{"compound": "krieselite (Al2F2GeO4)", "system": "Al vacancy defect", "method": "r2SCAN with HSE06 band edges", "photoluminescence linewidth at 300 K for recombination of a conduction-band electron with the defect in charge state -2 [eV]": 0.77}
{"compound": "cubic Laves phase NpOs2", "system": "(100) slab, half a layer of Os termination above Np", "method": "r2SCAN", "out-of-plane displacement of outer osmium atoms (positive away from the slab centre) [Å]": -0.52}
{"compound": "As4Hg2SiSn", "space_group": "I-4", "system": "neutral Si vacancy defect, μ_Si at the Si-rich limit", "method": "r2SCAN+rVV10", "formation energy before relaxation [eV]": 3.44, "Δμ_tot [Bohr magnetons]": 0.0}
{"compound": "CaS4Sc2", "space_group": "Pnma", "system": "(100) slab, Ca termination above S, from the bulk band edges", "method": "r2SCAN", "ionisation energy [eV]": 5.11}
{"compound": "marcasite FeS2", "space_group": "Pnnm", "system": "O substituting for S", "method": "r2SCAN with HSE06 band edges", "(+/0) donor level above the valence band [eV]": 0.39, "(+/0) donor level below the conduction band [eV]": 1.85, "(0/-) acceptor level above the valence band [eV]": 1.74, "(0/-) acceptor level below the conduction band [eV]": 0.50, "(-/2-) double acceptor level above the valence band [eV]": 2.01, "(-/2-) double acceptor level below the conduction band [eV]": 0.22}
{"compound": "YHf2N3", "space_group": "P-3m1", "system": "(10-11) surface, ending in half a plane of Y over N", "method": "r2SCAN", "out-of-plane displacement of outer yttrium atoms (positive away from the slab centre) [Å]": 0.16}
{"compound": "orthorhombic GeN2Zn", "system": "(010) slab, N termination above ZnGe, from the bulk band edges", "method": "r2SCAN", "electron affinity (EA) [eV]": 4.00}
{"compound": "orthorhombic AgCl2Cs", "system": "Cs vacancy defect, under the most favorable growth conditions for the defect", "method": "r2SCAN+rVV10 with HSE06 band edges", "remark": "further charges may be stable", "formation energy with the Fermi level at midgap [eV]": -0.07}